Simulation summary

Mn solute at the Σ11 (332)/[1-10] symmetrical tilt grain boundary of bcc Mo, solute at its minimum-energy site, area per solute 0.93 nm² | r²SCAN | nearest Mo neighbor distance of the Mn solute 2.50 Å | net atomic charge of the Mn solute (Bader) -0.03 e | Hirshfeld magnetic moment on the Mn solute atom 2.74 μB | manganese solute atomic volume from Voronoi analysis 15.1 Å³